Relaxed structures from a DFT study of these cases:
- C on O's site with added H near the interface of amorphous HfO2 on amorphous InGa3Zn2O8
- C on O's site near the interface of amorphous HfO2 on amorphous InGa3Zn2O8

They can include metastable forms and reference structures, such as a clean host or a free molecule. Learned potentials proposed many of the starting structures, and made any amorphous part.

A periodic cell (CGa30Hf40In10O159Zn20, charge +6), relaxed in r2SCAN:
260
Lattice="11 0 0 0 11 0 0 0 25.96" pbc="T T T"
O 8.271 1.341 0.042
Ga 0.921 4.925 0.137
O 5.741 8.958 0.278
O 0.678 1.292 0.405
Ga 1.756 9.368 0.45
O 4.056 0.163 0.616
O 0.553 7.985 0.577
Zn 4.607 2.006 0.68
O 4.426 5.819 0.748
O 10.098 5.838 0.865
O 3.328 8.476 0.97
In 9.832 2.364 1.121
O 7.85 9.797 1.318
Zn 7.101 7.954 1.423
Zn 7.39 0.68 1.611
In 9.919 9.854 1.646
O 1.707 5.606 1.688
O 7.194 5.909 1.694
Ga 4.653 9.784 1.772
Zn 5.563 4.72 1.926
O 1.046 10.307 1.959
Ga 1.485 1.268 2.115
O 3.148 2.185 2.124
O 5.926 2.762 2.209
Ga 0.359 6.938 2.177
O 0.599 3.018 2.365
Ga 8.912 5.565 2.385
Zn 2.542 3.997 2.512
O 9.659 7.911 2.473
O 9.38 0.75 2.598
O 9.008 3.692 2.633
In 3.409 6.919 2.586
O 5.918 0.07 2.779
O 5.348 7.96 2.831
O 1.611 7.864 3.225
Zn 4.656 1.669 3.256
O 3.486 10.151 3.303
Zn 7.461 2.945 3.392
O 4.156 4.989 3.36
O 10.515 5.778 3.586
Ga 10.979 4.015 3.773
Ga 1.542 9.662 3.755
O 1.21 0.793 4.018
Ga 6.443 7.305 4.13
O 7.987 6.092 4.195
Ga 6.899 10.358 4.163
O 7.592 8.721 4.409
In 9.548 7.755 4.53
O 1.918 4.087 4.566
O 10.759 9.56 4.596
In 10.064 0.664 4.658
O 6.637 3.424 5.008
O 3.263 6.857 5.032
Ga 3.906 10.612 5.033
O 7.944 0.616 5.068
O 3.878 1.522 5.113
O 10.404 2.854 5.093
Ga 3.485 5.076 5.132
In 1.858 2.173 5.428
Ga 7.197 5.041 5.548
O 5.833 6.334 5.575
O 2.381 9.658 5.6
O 5.659 10.465 5.599
Zn 5.161 2.724 6.059
Ga 2.761 7.992 6.281
O 9.761 7.803 6.575
O 10.677 0.332 6.721
Ga 6.977 0.419 6.67
O 4.12 4.248 6.683
Zn 10.89 9.408 6.7
Ga 10.442 3.401 6.866
O 1.175 2.847 7.227
O 7.868 5.059 7.247
O 10.451 5.154 7.325
Zn 5.756 7.063 7.292
O 4.437 8.581 7.253
O 6.219 1.898 7.443
O 9.185 2.394 7.725
Ga 9.077 6.492 7.66
O 1.96 7.324 7.746
C 4.557 9.735 7.832
O 3.545 10.515 7.904
O 8.123 10.578 7.884
Ga 9.667 0.66 8.205
O 7.399 7.442 8.281
O 5.682 10.112 8.276
Zn 0.82 5.84 8.359
Ga 4.347 4.397 8.593
In 7.655 3.388 8.653
O 4.546 6.319 8.72
O 0.419 9.524 8.675
Ga 7.417 9.182 8.92
Zn 1.684 2.487 8.962
Zn 5.276 1.444 9.1
O 3.697 2.755 9.091
Ga 2.17 10.006 9.185
Ga 2.986 7.127 9.348
O 10.166 6.848 9.366
O 6.027 4.413 9.491
O 2.093 5.566 9.778
O 1.856 0.651 9.857
Ga 10.495 8.634 9.978
O 9.726 0.782 10.053
O 7.006 1.893 10.057
O 2.999 8.722 10.135
In 6.205 6.438 10.18
O 8.795 9.267 10.274
O 6.295 8.719 10.424
O 8.774 4.004 10.489
O 4.596 0.511 10.592
O 1.061 2.997 10.711
Ga 9.449 5.714 10.751
Zn 0.396 0.408 11.027
Ga 8.119 0.776 11.011
In 3.169 1.895 11.208
O 8.008 6.7 11.173
Ga 5.343 10.083 11.347
Ga 1.726 4.666 11.445
Zn 7.143 3.335 11.556
O 3.453 3.931 11.643
O 0.263 9.251 11.62
O 10.874 5.209 11.742
Ga 7.814 8.547 11.717
O 5.02 6.556 11.864
In 10.171 3.012 12.088
O 7.114 10.609 12.091
O 8.265 1.903 12.496
Ga 4.629 4.935 12.549
O 10.933 1.105 12.723
Ga 1.031 7.961 12.75
O 4.565 9.271 12.693
O 1.993 6.333 12.8
O 2.754 0.842 12.932
O 6.163 4.02 12.965
O 1.186 3.596 13.282
Zn 5.64 7.784 13.327
O 7.532 8.144 13.428
O 10.444 7.312 13.457
Zn 10.378 10.368 13.472
Zn 3.368 10.162 13.77
O 9.605 4.08 13.863
Hf 0.147 5.391 13.908
Hf 7.251 0.79 14.151
Hf 1.49 1.814 14.152
O 2.015 8.59 14.191
O 4.247 5.192 14.38
Zn 8.827 7.29 14.625
O 8.856 10.666 14.619
O 5.589 1.999 14.768
Hf 3.111 6.872 14.798
O 0.521 10.854 15.021
Hf 5.731 3.995 15.07
O 4.862 7.827 15.078
O 6.022 10.582 15.28
O 8.282 2.081 15.383
O 1.604 5.562 15.356
O 2.875 2.342 15.531
O 7.338 5.012 15.624
O 10.029 5.837 15.648
O 3.188 10.537 15.63
O 0.154 2.292 15.655
Hf 9.126 3.962 15.927
Hf 9.842 0.846 16.073
Hf 4.519 0.931 16.205
O 7.864 7.832 16.186
Hf 1.433 9.473 16.264
Hf 6.106 8.869 16.466
O 2.58 7.634 16.645
O 10.903 8.059 16.65
O 5.364 4.034 17.048
Hf 0.662 6.182 17.074
Hf 1.76 3.002 17.178
O 10.926 4.084 17.163
O 10.236 10.391 17.433
O 5.947 1.27 17.612
O 5.432 7.247 17.639
Hf 9.102 8.556 17.672
O 8.409 4.324 17.838
Hf 6.79 5.664 17.775
O 7.503 9.804 17.806
O 3.477 1.907 17.918
O 9.473 1.855 17.854
O 4.895 9.808 17.89
O 2.166 4.838 18.007
O 2.129 10.03 17.981
O 1.01 1.723 18.521
Hf 3.622 8.128 18.457
O 8.199 6.933 18.657
Hf 5.277 2.882 18.798
O 10.733 5.783 18.886
Hf 10.007 3.686 18.997
O 1.611 7.545 19.028
Hf 10.095 0.453 19.22
Hf 6.421 10.994 19.203
Hf 2.687 0.515 19.341
O 6.089 4.815 19.442
O 10.109 8.524 19.474
O 3.787 6.467 19.657
O 6.928 2.163 19.818
Hf 1.756 5.648 19.92
O 4.656 0.967 20.003
O 3.268 9.464 20.109
O 8.365 10.832 20.087
O 0.784 10.848 20.2
O 0.742 3.891 20.285
Hf 9.453 6.657 20.258
O 4.181 3.464 20.425
O 9.85 2.103 20.462
Hf 0.946 8.833 20.527
O 8.977 4.663 20.567
O 6.159 9.715 20.857
O 2.388 1.619 21.14
Hf 4.71 5.34 21.125
Hf 7.584 3.305 21.324
O 0.321 6.803 21.279
Hf 0.577 2.301 21.524
O 8.175 7.644 21.469
O 2.627 5.613 21.739
Hf 4.373 9.097 21.834
O 10.254 9.554 21.845
Hf 8.113 9.664 21.77
Hf 4.233 2.041 21.989
O 6.651 4.984 22.011
O 5.221 7.199 21.972
O 2.245 8.48 22.131
O 4.322 0.002 22.514
O 6.242 2.21 22.562
O 4.247 4.028 22.883
Hf 7.022 6.786 22.935
O 8.684 2.868 22.991
Hf 1.586 6.797 23.04
O 0.538 3.479 23.136
O 0.443 0.981 23.226
O 6.982 8.802 23.43
O 8.645 10.729 23.472
O 8.894 6.103 23.717
Hf 10.715 10.171 23.682
O 0.203 8.187 23.827
O 3.227 1.731 24.027
Hf 9.735 4.286 23.986
O 4.193 8.91 23.969
O 3.08 6.406 24.409
Hf 7.123 2.232 24.454
O 0.353 5.786 24.523
Hf 3.967 10.85 24.522
O 5.822 6.126 24.563
Hf 1.331 2.154 24.665
Hf 4.118 4.568 24.739
O 6.138 0.358 24.803
O 1.892 10.314 24.859
Hf 7.557 9.841 25.097
O 8.111 3.932 25.23
Hf 10.036 7.359 25.248
O 5.474 3.144 25.37
Hf 4.506 7.523 25.398
O 2.385 3.828 25.51
O 9.745 9.598 25.453
O 10.757 3.478 25.569
O 8.043 7.632 25.62
Zn 7.395 5.639 25.696

A periodic cell (CGa30Hf40In10O159Zn20, charge +6), relaxed in r2SCAN:
260
Lattice="11 0 0 0 11 0 0 0 25.96" pbc="T T T"
O 8.298 1.391 0.041
Ga 0.928 4.966 0.122
O 5.782 9.014 0.269
O 0.729 1.337 0.391
Ga 1.78 9.407 0.414
O 4.094 0.242 0.578
O 0.608 8.001 0.565
Zn 4.633 2.086 0.678
O 4.464 5.877 0.714
O 10.13 5.859 0.835
O 3.37 8.534 0.901
In 9.882 2.386 1.132
O 7.896 9.834 1.318
Zn 7.129 7.999 1.442
Zn 7.479 0.723 1.637
O 1.747 5.64 1.653
O 7.238 5.948 1.688
Ga 4.701 9.857 1.716
In 9.96 9.88 1.685
Zn 5.585 4.802 1.938
O 1.092 10.331 1.937
Ga 1.524 1.303 2.104
O 3.181 2.241 2.131
O 5.943 2.855 2.186
Ga 0.43 6.967 2.187
O 0.622 3.042 2.377
Ga 8.966 5.609 2.374
Zn 2.551 4.05 2.522
In 3.468 6.963 2.481
O 9.733 7.915 2.456
O 9.43 0.777 2.626
O 9.066 3.732 2.631
O 5.992 0.134 2.773
O 5.386 7.971 2.822
Zn 4.724 1.717 3.229
O 1.717 7.878 3.223
O 3.56 10.199 3.217
Zn 7.481 3.057 3.356
O 4.166 5.109 3.371
O 10.573 5.793 3.577
Ga 1.601 9.693 3.734
Ga 10.971 4.008 3.808
O 1.239 0.813 3.99
Ga 6.487 7.314 4.123
Ga 6.99 10.382 4.138
O 8.033 6.102 4.185
O 7.663 8.728 4.274
O 1.954 4.11 4.531
In 9.581 7.747 4.523
O 10.819 9.543 4.571
In 10.133 0.67 4.75
Ga 4.043 10.586 4.946
O 6.702 3.5 4.987
O 8.029 0.574 5.114
O 4.011 1.499 5.073
Ga 3.49 5.106 5.148
O 10.45 2.888 5.183
In 2.008 2.184 5.33
O 3.22 6.852 5.322
O 2.474 9.762 5.501
Ga 7.275 5.093 5.602
O 5.912 6.387 5.604
O 5.759 10.387 5.58
Zn 5.307 2.689 6.04
Ga 2.66 8.137 6.347
O 4.156 4.149 6.596
O 9.674 7.774 6.576
Ga 7.052 0.342 6.7
Zn 10.905 9.284 6.708
O 10.626 0.159 6.804
Ga 10.638 3.441 6.981
O 1.341 2.71 7.162
O 8.076 4.976 7.238
Zn 5.586 7.218 7.253
O 4.28 8.724 7.27
O 6.378 1.885 7.417
O 10.737 5.199 7.464
Ga 9.214 6.403 7.704
O 1.419 8.046 7.693
O 9.469 2.372 7.918
C 4.294 9.86 7.921
O 8.099 10.564 8.029
O 3.191 10.471 8.142
O 7.301 7.437 8.252
O 5.426 10.323 8.267
Ga 9.794 0.554 8.412
Ga 4.412 4.35 8.47
O 4.499 6.258 8.594
Zn 2.059 2.109 8.716
In 7.783 3.277 8.66
Zn 0.828 6.183 8.724
O 3.888 2.669 9.043
Ga 7.437 9.128 8.991
Zn 5.337 1.305 9.086
Ga 1.899 9.205 9.132
O 0.238 10.072 9.226
O 6.101 4.352 9.349
O 9.991 6.855 9.43
O 2.248 5.434 9.791
O 3.493 8.644 9.929
In 6.409 6.334 9.978
O 6.949 1.836 10.082
Ga 3.438 6.81 10.094
O 9.571 0.939 10.273
Ga 10.436 8.672 10.266
O 1.562 1.595 10.403
O 6.251 8.693 10.433
O 8.712 9.248 10.38
O 1.163 7.916 10.497
O 8.603 4.112 10.597
O 4.674 0.373 10.697
Ga 9.521 5.81 11.024
Ga 4.722 9.598 10.992
Zn 0.321 0.326 11.087
Ga 7.933 0.655 11.121
In 3.391 1.794 11.348
O 4.751 6.416 11.339
O 7.924 6.699 11.291
Zn 6.927 3.339 11.431
O 10.99 4.638 11.371
Ga 1.839 4.682 11.533
O 3.483 3.83 11.641
Ga 7.692 8.546 11.837
In 9.822 2.909 12.001
O 10.938 9.528 12.034
Ga 0.993 7.917 12.422
O 7.264 10.456 12.357
Ga 4.577 5.027 12.496
O 7.959 1.917 12.558
O 10.398 6.856 12.604
O 2.068 6.254 12.699
O 4.318 9.094 12.664
O 10.795 1.261 12.81
O 6.103 4.126 12.89
O 2.686 0.803 13.014
O 1.328 3.634 13.243
Zn 10.212 10.418 13.547
O 7.527 8.075 13.578
Zn 3.12 10.086 13.736
O 9.614 4.086 13.761
Hf 0.186 5.331 13.759
Zn 5.798 8.819 13.807
Hf 1.369 1.843 14.102
O 1.809 8.491 14.058
Hf 7.222 0.817 14.186
O 4.271 5.3 14.32
Zn 8.327 6.804 14.738
Hf 3.086 6.962 14.741
O 5.538 2.022 14.782
O 8.784 10.701 14.8
Hf 5.745 4.045 14.99
O 0.47 10.949 15.08
O 4.785 7.935 15.2
O 5.923 10.49 15.181
O 1.583 5.63 15.277
O 8.257 2.164 15.395
O 7.392 5.086 15.419
O 10.034 5.905 15.448
O 2.791 2.297 15.544
O 0.056 2.43 15.615
O 3.128 10.472 15.619
Hf 9.192 3.972 15.857
Hf 9.814 0.912 16.112
Hf 4.407 0.946 16.184
Hf 1.343 9.534 16.291
O 7.695 7.681 16.39
O 2.474 7.679 16.619
Hf 6.029 8.91 16.629
O 10.811 8.1 16.651
O 5.433 4.151 16.972
Hf 0.647 6.248 17
O 10.912 4.19 17.127
Hf 1.732 3.066 17.154
O 10.207 10.448 17.471
O 5.893 1.317 17.557
O 8.405 4.446 17.72
Hf 6.806 5.804 17.744
O 5.336 7.328 17.741
Hf 9.066 8.593 17.701
O 7.475 9.878 17.817
O 9.443 1.942 17.874
O 3.464 1.998 17.91
O 4.812 9.92 17.924
O 2.147 4.92 17.967
O 2.065 10.095 17.991
O 0.988 1.774 18.472
Hf 3.527 8.201 18.465
Hf 5.283 2.985 18.725
O 10.706 5.876 18.848
O 8.162 7.009 18.755
Hf 9.973 3.778 18.967
O 1.564 7.633 19.034
Hf 6.403 0.105 19.218
Hf 10.073 0.525 19.239
Hf 2.674 0.591 19.335
O 6.058 4.932 19.38
O 10.08 8.603 19.483
O 3.722 6.548 19.668
O 6.918 2.252 19.759
Hf 1.725 5.721 19.896
O 4.651 1.036 19.99
O 3.225 9.549 20.11
O 8.345 10.925 20.11
O 0.714 3.951 20.231
O 0.768 10.948 20.219
Hf 9.462 6.717 20.283
O 4.214 3.527 20.383
O 9.823 2.193 20.457
O 8.951 4.727 20.522
Hf 0.925 8.918 20.548
O 6.155 9.787 20.85
O 2.388 1.719 21.105
Hf 4.704 5.406 21.09
Hf 7.592 3.345 21.314
O 0.323 6.864 21.275
Hf 0.566 2.37 21.507
O 8.19 7.719 21.48
O 2.601 5.636 21.718
Hf 4.37 9.157 21.815
O 10.262 9.616 21.849
Hf 8.11 9.728 21.783
Hf 4.242 2.111 21.957
O 6.662 5.035 21.966
O 5.226 7.257 21.953
O 2.25 8.527 22.122
O 4.316 0.068 22.479
O 6.258 2.253 22.534
O 4.267 4.094 22.849
Hf 7.034 6.829 22.912
O 8.695 2.923 22.977
Hf 1.599 6.836 23.03
O 0.537 3.54 23.112
O 0.452 1.039 23.204
O 7.002 8.845 23.441
O 8.668 10.78 23.483
O 8.901 6.151 23.701
Hf 10.741 10.224 23.692
O 0.217 8.235 23.817
O 4.22 8.985 23.94
O 3.24 1.797 23.99
Hf 9.741 4.337 23.991
Hf 7.144 2.269 24.445
O 3.115 6.467 24.378
O 0.367 5.829 24.502
O 5.853 6.17 24.54
Hf 3.99 10.926 24.494
Hf 1.347 2.208 24.643
Hf 4.139 4.62 24.714
O 6.166 0.401 24.773
O 1.909 10.368 24.828
Hf 7.592 9.887 25.11
O 8.117 3.977 25.218
O 5.487 3.186 25.329
Hf 10.066 7.409 25.256
Hf 4.55 7.589 25.345
O 2.401 3.886 25.472
O 9.789 9.646 25.467
O 10.774 3.507 25.556
O 8.076 7.682 25.631
Zn 7.422 5.694 25.692

A periodic cell (CGa30Hf40In10O159Zn20, charge +6), relaxed in r2SCAN:
260
Lattice="11 0 0 0 11 0 0 0 25.96" pbc="T T T"
O 8.307 1.382 0.039
Ga 0.942 4.966 0.128
O 5.822 9.034 0.295
O 0.779 1.371 0.372
Ga 1.796 9.411 0.393
O 4.104 0.26 0.574
Zn 4.663 2.103 0.688
O 4.497 5.89 0.716
O 0.578 8.044 0.655
O 10.186 5.825 0.818
O 3.393 8.542 0.883
In 9.912 2.395 1.124
O 7.966 9.808 1.387
Zn 7.159 7.99 1.471
Zn 7.56 0.704 1.677
O 1.788 5.642 1.651
O 7.257 5.931 1.71
Ga 4.723 9.886 1.714
In 10.017 9.806 1.838
O 1.164 10.364 1.889
Zn 5.596 4.814 1.967
Ga 1.568 1.315 2.085
O 3.216 2.268 2.129
O 5.96 2.873 2.201
Ga 0.464 6.923 2.229
O 0.656 3.049 2.388
Ga 9.007 5.686 2.392
O 9.613 7.726 2.445
In 3.499 6.969 2.451
O 9.448 0.838 2.597
Zn 2.563 4.063 2.578
O 9.123 3.774 2.669
O 6.016 0.133 2.759
O 5.424 7.956 2.839
Zn 4.747 1.718 3.235
O 1.751 7.865 3.239
O 3.596 10.185 3.229
Zn 7.519 3.066 3.331
O 4.185 5.151 3.411
O 10.634 5.785 3.626
Ga 1.631 9.702 3.68
Ga 10.928 3.982 3.806
O 1.276 0.803 3.964
Ga 6.5 7.273 4.145
O 10.689 9.594 4.121
Ga 6.969 10.353 4.141
O 8.059 6.085 4.239
O 7.646 8.706 4.386
In 9.594 7.765 4.541
O 2.004 4.118 4.569
In 10.158 0.641 4.711
O 6.748 3.44 4.997
Ga 4.012 10.607 4.977
O 8.046 0.563 5.068
O 3.998 1.512 5.061
O 10.574 2.853 5.233
Ga 3.518 5.11 5.203
In 1.977 2.196 5.318
O 3.161 6.806 5.534
O 2.428 9.748 5.474
Ga 7.284 5.045 5.608
O 5.881 6.3 5.589
O 5.75 10.441 5.588
Zn 5.316 2.655 6.023
Ga 2.667 8.201 6.434
O 9.78 7.688 6.582
O 10.643 0.074 6.713
Ga 7.12 0.35 6.671
O 4.167 4.088 6.652
Ga 10.748 3.353 7.067
Zn 10.847 9.21 7.056
Zn 5.584 7.126 7.244
O 4.38 8.719 7.236
O 1.416 2.511 7.266
O 8.05 4.945 7.271
O 6.387 1.859 7.42
O 10.746 5.124 7.538
Ga 9.207 6.351 7.722
C 4.503 9.88 7.808
O 3.549 10.706 7.779
O 9.488 2.297 7.898
O 1.517 8.152 7.853
O 8.142 10.511 7.978
O 7.307 7.391 8.257
O 5.637 10.179 8.334
Ga 9.797 0.469 8.379
Zn 2.337 1.411 8.442
Ga 4.371 4.253 8.517
O 4.535 6.19 8.61
Zn 0.855 6.276 8.643
In 7.814 3.24 8.653
Ga 7.332 9.113 8.965
O 10.905 9.864 9.004
Zn 5.443 1.241 9.09
O 3.828 2.523 9.116
O 6.056 4.231 9.406
O 9.992 6.847 9.443
Ga 1.807 9.418 9.385
O 2.218 5.552 9.789
O 3.497 8.722 9.838
O 1.923 0.304 10.002
In 6.394 6.254 9.994
Ga 3.464 6.882 10.027
O 7.064 1.751 10.051
O 9.664 0.936 10.276
Ga 10.294 8.625 10.278
O 8.587 9.3 10.395
O 6.193 8.587 10.469
O 8.567 4.1 10.591
O 1.119 8.069 10.574
O 4.824 0.364 10.739
Ga 9.514 5.774 11.021
Ga 4.713 9.58 10.984
Zn 0.324 0.288 11.144
Ga 8.014 0.56 11.122
In 3.372 1.701 11.188
O 10.981 4.581 11.312
O 4.693 6.356 11.326
O 7.925 6.678 11.274
Zn 6.884 3.249 11.395
Ga 1.803 4.777 11.492
O 3.354 3.76 11.574
Ga 7.618 8.512 11.843
In 9.768 2.918 12.024
O 10.779 9.526 12.056
O 7.244 10.44 12.391
O 7.968 1.872 12.546
Ga 4.496 4.937 12.451
Ga 0.916 7.955 12.454
O 10.372 6.824 12.578
O 2.015 6.276 12.708
O 4.248 9.092 12.652
O 10.836 1.291 12.753
O 6.006 4.011 12.846
O 2.596 0.84 12.872
O 1.298 3.661 13.282
O 7.45 8.032 13.578
Zn 10.152 10.453 13.571
O 9.577 4.118 13.748
Zn 3.058 10.139 13.676
Hf 0.177 5.336 13.779
Zn 5.739 8.833 13.801
Hf 1.377 1.878 14.118
O 1.761 8.517 14.058
Hf 7.189 0.819 14.183
O 4.237 5.289 14.275
Zn 8.294 6.795 14.738
Hf 3.069 6.974 14.713
O 5.519 2.012 14.817
O 8.741 10.709 14.833
Hf 5.711 4.043 14.981
O 0.434 10.978 15.066
O 4.768 7.921 15.205
O 5.895 10.483 15.17
O 1.579 5.651 15.285
O 8.237 2.178 15.384
O 7.368 5.076 15.384
O 2.785 2.305 15.549
O 10.023 5.913 15.455
O 3.08 10.513 15.549
O 0.013 2.458 15.578
Hf 9.178 3.98 15.856
Hf 9.788 0.935 16.116
Hf 4.412 0.911 16.222
Hf 1.325 9.553 16.271
O 7.69 7.68 16.398
O 2.458 7.705 16.601
Hf 6.023 8.918 16.621
O 10.796 8.118 16.651
O 5.42 4.174 16.965
Hf 0.643 6.271 17.007
O 10.916 4.2 17.127
Hf 1.74 3.09 17.165
O 10.186 10.466 17.47
O 5.917 1.336 17.567
O 8.399 4.473 17.708
Hf 6.802 5.827 17.744
Hf 9.056 8.605 17.714
O 5.332 7.37 17.762
O 7.452 9.877 17.835
O 4.758 9.984 17.824
O 3.473 2.015 17.915
O 9.438 1.968 17.872
O 2.152 4.942 17.968
O 2.061 10.123 17.963
O 0.989 1.782 18.459
Hf 3.509 8.23 18.45
Hf 5.291 3.004 18.723
O 10.705 5.895 18.849
O 8.159 7.021 18.765
Hf 9.976 3.801 18.968
O 1.558 7.655 19.03
Hf 6.435 0.146 19.239
Hf 10.092 0.548 19.234
Hf 2.688 0.6 19.335
O 6.056 4.957 19.373
O 10.079 8.62 19.491
O 3.719 6.577 19.673
O 6.933 2.274 19.761
Hf 1.731 5.743 19.901
O 4.668 1.051 19.985
O 3.247 9.573 20.088
O 8.371 10.948 20.123
O 0.725 3.965 20.215
O 0.778 10.957 20.217
Hf 9.465 6.733 20.293
O 4.233 3.545 20.387
O 9.838 2.213 20.451
O 8.956 4.743 20.52
Hf 0.92 8.93 20.564
O 6.176 9.812 20.858
O 2.401 1.738 21.091
Hf 4.713 5.431 21.092
Hf 7.601 3.362 21.326
O 0.331 6.878 21.282
Hf 0.578 2.387 21.505
O 8.201 7.743 21.483
O 2.611 5.647 21.72
Hf 4.385 9.172 21.806
Hf 8.135 9.75 21.808
O 10.285 9.616 21.878
Hf 4.255 2.13 21.96
O 6.675 5.055 21.963
O 5.248 7.278 21.958
O 2.27 8.537 22.11
O 4.322 0.082 22.467
O 6.271 2.261 22.534
O 4.287 4.117 22.851
Hf 7.06 6.845 22.923
O 8.711 2.939 22.977
Hf 1.623 6.848 23.043
O 0.551 3.566 23.097
O 0.468 1.056 23.2
O 7.051 8.855 23.471
O 8.694 10.804 23.504
O 8.922 6.166 23.699
Hf 10.771 10.238 23.728
O 0.263 8.251 23.859
O 4.261 9.004 23.936
O 3.267 1.813 23.977
Hf 9.758 4.353 23.992
O 3.148 6.495 24.379
Hf 7.166 2.267 24.451
O 0.395 5.845 24.503
O 5.883 6.179 24.545
Hf 4.024 10.946 24.489
Hf 1.374 2.231 24.63
Hf 4.167 4.636 24.72
O 6.184 0.401 24.769
O 1.929 10.366 24.805
Hf 7.643 9.899 25.149
O 8.141 3.979 25.223
O 5.509 3.193 25.326
Hf 10.091 7.419 25.287
Hf 4.594 7.612 25.341
O 10.793 3.507 25.541
O 2.421 3.909 25.455
O 9.811 9.653 25.496
Zn 7.439 5.687 25.715
O 8.1 7.676 25.652
